First-principles data

| Compound | Symmetry | Method | Remark | ω_max(Γ) [cm^-1] |
|---|---|---|---|---|
| Ge5Si9 | R3m | PET-MAD-S 1.6 (machine-learned potential) | without LO-TO splitting | 494 |